crystal, space group, system, theory, remark, result
Ti3In3Al2, -, "(10-10)-oriented slab, thickness t ≈ 13 Å (ordered-cell indices)", DFT (PBEsol), -, lattice parameter a 3.067 Å; b-axis lattice constant 7.386 Å; average distance from each atom to its closest neighbor 2.753 Å; thickness between the outermost atoms 11.08 Å
Ba2SnBi2, P4/mbm, "(100) surface, 12.6 Å film", DFT-LDA, doubtful, density of states N(E) averaged over approximately EF ± 0.2 eV 0.379 states/eV per atom
Zr2TaSe5Te, "P1, no. 1", "neutral Ta self-interstitial (Ta_i), 36-atom supercell, elemental reference states", TM, doubtful: it includes the strain energy of another functional's geometry, defect formation enthalpy ΔHf 0.25 eV
RuIr2Co, P4/mmm, "(110) surface, 3.8 Å film", HISS, doubtful, work function φ 4.91 eV
BaFe2C2, "I4/mmm, no. 139", -, r2SCAN meta-GGA, -, density of states N(E) averaged over approximately EF ± 0.4 eV 0.684 states/eV per atom
Zn2CuAg, Imma, -, HSE12, -, density of states N(E) averaged over approximately EF ± 0.4 eV 0.211 states/eV per atom
HfPdCu, -, "(110)-oriented slab, ca. 7 Å thick, outermost copper exchanged for zinc", DFT-LDA, -, work function φ 4.74 eV
Ti12AgZn3, "P4/mmm, no. 123", "Cu incorporated on the Zn sublattice (Cu_Zn) (site 2 of 2), 1 of 6 replaced", SevenNet-l3i5 (machine-learned potential), -, substitution energy 0.46 eV
AlBiS2, P2/c, "(010) surface, 10.5 Å film", PET-OMat-S (machine-learned potential), -, E_surf 0.38 J/m^2
SrNb2O6, "C2/m, no. 12", -, MACE-MPA-0 (machine-learned potential), -, Debye temperature (elastic) 400.7 K
Sc6ZnTe2, "P-62m, no. 189", "(10-10) surface, slab thickness = 20.0 Å", BEEF-vdW, doubtful: it includes the strain energy of another functional's geometry, E_surf 0.90 J/m^2
Sr2CaIn2As4, P-1, "neutral Ca vacancy, 36-atom cell, from the pure elements", r2SCAN meta-GGA, doubtful: the cell's symmetry or starting geometry may have kept it from a lower structure, defect formation enthalpy ΔHf 3.31 eV